Simulation summary

Calculations on the aluminum–strontium complex (AlLa–SrLa) in hexagonal lanthanum sesquioxide [#164] (charge 0, spin 1/2, about C1 symmetry, nucleus: O with 1 Al at 1.79 Å and 3 La at 2.49 to 3.24 Å, 2.74 Å from the atom with the most spin) with r²SCAN on HSE06 geometries (remark: a lower, rearranged state exists; in a test radical the isotropic part was over 25% off the all-electron value) yield a ¹⁷O isotropic hyperfine coupling constant of -25.5 MHz and an anisotropic ¹⁷O hyperfine coupling constant b (A∥ = a + 2b) of -23.8 MHz.
Calculations on zinc blende BeO with Zn on 4.17% of the cation sites (stress-free, one quasi-random Be46Zn2O48 cell) with DFT-PBEsol (remark: not checked against measurements) yield an E − Ewz of 12.1 meV per formula unit.